Calculations on gaseous Cu(NH2)2 (name: diamidocopper) with ωB97M-V//ωB97X-D3(BJ) (remark: spin-contaminated) yield a N 2p character of the orbital vacated on vertical ionization of 86 %, a Cu 3d character of the orbital vacated on vertical ionization of 14 % and an rms radius of the hole orbital for vertical ionization of 1.2 angstrom.